bare, unpassivated (-111) surface of the monoclinic polymorph of HfO2, surface Hf atom (bonded to 6 O, and to N of the adsorbate; 1.3 Å below the adsorbate-free surface's top heavy atom) beside intact adsorbed pyridine, at a coverage of 0.76/nm² by r²SCAN ΔSCF on r²SCAN+rVV10 geometries (remark: its lab check passed, but had no case like this; less sure for a transition metal in a compound) -> Hf 4f7/2 BE shift from the substrate signal 0.03 eV, initial-state contribution to the Hf 4f7/2 core-level shift relative to the substrate peak -0.01 eV, Hf 4f7/2 XPS shift due to final-state effects, measured from the substrate's own peak 0.04 eV
a-SiO2 (4.1 F/nm²), Hf atom (in C4H12HfO4; bonded to 4 O, and to O of the surface) of reacted Hf(OMe)4 (split into C3H9HfO3 (on O) and CH3O (on Si)), at a coverage of 0.69/nm² by r²SCAN ΔSCF on r²SCAN+rVV10 geometries (remark: not checked against measurements; one small patch, and a learned potential made the glass; the surface is metastable, as it has a lower form; other products may be lower; less sure for a transition metal in a compound) -> core-level Hf 4f7/2 binding-energy shift (relative to Hf bonded to 4 O in gaseous Hf(OMe)4) 0.46 eV, initial-state part of the Hf 4f7/2 shift (relative to Hf bonded to 4 O in gaseous Hf(OMe)4) 1.09 eV, final-state (screening) part of the Hf 4f7/2 shift (relative to Hf bonded to 4 O in gaseous Hf(OMe)4) -0.63 eV